Computed values

| formula | symmetry | system | functional | result |
|---|---|---|---|---|
| FeIr3 | Pm-3m | Cu substituting for Fe, 1 in 8 | rev-vdW-DF2 | density of states N(E) averaged over approximately EF ± 0.4 eV 1.301 states/eV per atom; spin polarization around the Fermi energy 19.09 %; net magnetic moment of the simulation cell (spin only) 17.72 μ_B; maximum local spin moment 2.416 μ_B |
| Ta2MoVS8 | Pmm2 | neutral H interstitial, 24-atom cell | LDA | density of states N(E) averaged over approximately EF ± 0.4 eV 0.491 states/eV per atom; net magnetic moment of the simulation cell (spin only) 0.000 μ_B; maximum local spin moment 0.000 μ_B |